{"formula": "ordered Sb2S0.5Te2.5", "sg": "No. 8", "xc": "r2SCAN+D3(BJ)", "formation energy [eV/atom]": -0.14}
{"formula": "Cs5CuSb2", "sg": "No. 166", "xc": "PBEsol", "formation energy [eV/atom]": -0.36}